DFT results

Compound & Case & Theory & Remark & Transition level above valence band of amorphous Al2O3 (+1/0) [eV] & Transition level above valence band of amorphous Al2O3 (0/-1) [eV] \\
\hline
interstitial H near the interface of amorphous Al2O3 on amorphous SiO2 & 0.3 Å into the amorphous SiO2 from interface 2, bonded to 1 O at charge +1, bonded to 1 Al at charge -1 & TASK & one site in one model; a metastable level in HSE06; the H stays a proton, with its electrons on the stack's own atoms; the same calculation in HSE06 missed its lab check & 4.46 & 1.70 \\